An O atom (bonded to 2 In and 1 Ga; 3.20 Å from the defect) at an O vacancy holding two H (charge 0; as two H on metals; the missing O was bonded to 2 In and 2 Zn; nearest metals Zn at 2.1 Å, In at 2.2 Å, Zn at 2.6 Å, In at 3.2 Å and Ga at 3.4 Å) in amorphous InGaZnO4 of low density (5.24 g/cm³) was studied in r²SCAN (remark: such values missed their lab check; a learned potential made the glass; includes a lasting rearrangement of the glass), where its quadrupole coupling C_Q of ¹⁷O equals 3.42 MHz and its field-gradient asymmetry η equals 0.87.

Within r²SCAN, an O atom (bonded to 4 In at 2.09 to 2.42 Å) in amorphous In-Ga-Zn oxide (In:Ga:Zn = 3:2:1) (defect-free, quenched sample 1) (remark: such values missed their lab check; a learned potential made the glass) is found to have a quadrupole coupling C_Q of ¹⁷O of 3.07 MHz and a field-gradient asymmetry η of 0.57.

An O atom (bonded to 1 In, 1 Ga and 1 Zn; 3.51 Å from the defect) at an O vacancy (charge +2; the missing O was bonded to 4 In; nearest metals In at 2.1 Å, In at 2.4 Å, In at 2.5 Å, In at 2.6 Å and Zn at 3.7 Å) in a-InGaZnO (In:Ga:Zn = 5:1:3) was studied in HSE06 on r²SCAN geometries (remark: such values missed their lab check; a learned potential made the glass), where its quadrupole coupling C_Q of ¹⁷O equals 5.66 MHz.

An O atom (neighbours Zn at 1.94 Å (which has 4 O), In at 2.05 Å (5 O), Zn at 2.16 Å (4 O), In at 2.23 Å (6 O); 2.89 Å from the defect) at an O vacancy holding one H (charge +1; as H on metal; the missing O was bonded to 1 In and 3 Zn; nearest metals Zn at 1.9 Å, Zn at 2.0 Å, Zn at 2.2 Å, In at 2.4 Å and Zn at 3.0 Å) in amorphous ternary oxide containing indium and zinc in a mole ratio of 1 to 1 was studied in HSE06 on r²SCAN geometries (remark: such values missed their lab check; a learned potential made the glass), where its quadrupole coupling C_Q of ¹⁷O equals -3.90 MHz and its field-gradient asymmetry η equals 0.79.

An O atom (bonded to 3 Ga; 2.69 Å from the defect) at an O vacancy (charge 0; the missing O was bonded to 3 Ga; nearest metals Ga at 1.4 Å, Ga at 1.7 Å, Ga at 2.1 Å, Ga at 3.5 Å and Ga at 3.5 Å) in amorphous In-Ga-Zn oxide (In:Ga:Zn = 1:3:2) was studied in HSE06 on r²SCAN geometries (remark: such values missed their lab check; a learned potential made the glass), where its quadrupole coupling C_Q of ¹⁷O equals 5.00 MHz.

Within r²SCAN, an O atom (bonded to 2 In and 1 Ga; 2.49 Å from the defect) at interstitial H (charge +1; as a hydroxyl; nearest metals Ga at 2.4 Å, In at 2.7 Å, Ga at 2.8 Å, Ga at 3.0 Å and In at 3.2 Å) in amorphous ternary oxide containing indium and gallium in a mole ratio of 2 to 1 (remark: such values missed their lab check; a learned potential made the glass) is found to have a quadrupole coupling C_Q of ¹⁷O of 5.99 MHz and a field-gradient asymmetry η of 0.13.

An O atom (bonded to 1 In and 2 Ga; to 2 In and 2 Ga without the defect; 2.56 Å from the defect) at interstitial H (charge -1; as H on metal; nearest metals Ga at 1.7 Å, In at 2.0 Å, In at 2.7 Å, Ga at 3.0 Å and In at 3.6 Å) in amorphous ternary oxide containing indium and gallium in a mole ratio of 1 to 1 was studied in r²SCAN (remark: such values missed their lab check; a learned potential made the glass; usually not the lowest form at this charge), where its quadrupole coupling C_Q of ¹⁷O equals 5.38 MHz and its field-gradient asymmetry η equals 0.42.

Within HSE06 on r²SCAN geometries, an O atom (bonded to 2 In, 1 Ga and 1 Zn; 3.42 Å from the defect) at an O vacancy holding one H (charge +1; as H on metal; the missing O was bonded to 2 In and 1 Ga; nearest metals In at 2.0 Å, In at 2.1 Å, Ga at 3.0 Å, In at 3.3 Å and Zn at 3.3 Å) in a-InGaZnO (In:Ga:Zn = 1:2:1) (remark: such values missed their lab check; a learned potential made the glass) is found to have a quadrupole coupling C_Q of ¹⁷O of 2.71 MHz.

Within LAK on r²SCAN geometries, an O atom (bonded to 3 Ga; 3.67 Å from the defect) at interstitial H (charge +1; as a hydroxyl; nearest metals Ga at 2.4 Å, Ga at 2.6 Å, Ga at 2.6 Å, Ga at 2.8 Å and Ga at 3.4 Å) in amorphous ternary oxide containing gallium and zinc in a mole ratio of 5 to 1 (remark: such values missed their lab check; a learned potential made the glass; includes a lasting rearrangement of the glass) is found to have a quadrupole coupling C_Q of ¹⁷O of 5.21 MHz.

An O atom (bonded to 3 Ga; 3.66 Å from the defect) at an O vacancy holding one H (charge +1; as H on metal; the missing O was bonded to 3 Ga; nearest metals Ga at 1.8 Å, Ga at 1.9 Å, Ga at 2.4 Å, Ga at 3.3 Å and Ga at 3.6 Å) in Ga2O3 in the amorphous state was studied in r²SCAN (remark: such values missed their lab check; a learned potential made the glass), where its quadrupole coupling C_Q of ¹⁷O equals 3.88 MHz and its field-gradient asymmetry η equals 0.08.

An O atom (bonded to 3 In and 1 Zn; 3.36 Å from the defect) at an O vacancy holding one H (charge +1; as H on metal; the missing O was bonded to 1 In and 3 Zn; nearest metals Zn at 1.8 Å, In at 2.1 Å, Zn at 2.4 Å, Zn at 2.4 Å and In at 3.6 Å) in a-InGaZnO (In:Ga:Zn = 5:1:6) was studied in r²SCAN (remark: such values missed their lab check; a learned potential made the glass), where its quadrupole coupling C_Q of ¹⁷O equals 2.64 MHz and its field-gradient asymmetry η equals 0.81.

An O atom (bonded to 2 In and 1 Ga at 1.87 to 2.20 Å) in a-InGaZnO (In:Ga:Zn = 2:1:1) (defect-free, melt-quenched sample 2) was studied in r²SCAN with semicore states (remark: such values missed their lab check; a learned potential made the glass), where its quadrupole coupling C_Q of ¹⁷O equals 4.45 MHz.

Within r²SCAN with semicore states, an O atom (bonded to 4 In at 2.16 to 2.21 Å) in a-InGaZnO (In:Ga:Zn = 3:1:2) (defect-free, melt-quenched sample 2) (remark: such values missed their lab check; a learned potential made the glass) is found to have a quadrupole coupling C_Q of ¹⁷O of 2.22 MHz.

Within r²SCAN, an O atom (bonded to 1 Ga and 2 Zn; 3.77 Å from the defect) at interstitial H (charge +1; as a hydroxyl; nearest metals Zn at 2.2 Å, Zn at 2.6 Å, In at 2.6 Å, In at 2.7 Å and In at 2.8 Å) in amorphous In-Ga-Zn oxide (In:Ga:Zn = 4:2:3) (remark: such values missed their lab check; a learned potential made the glass) is found to have a quadrupole coupling C_Q of ¹⁷O of 3.49 MHz and a field-gradient asymmetry η of 0.82.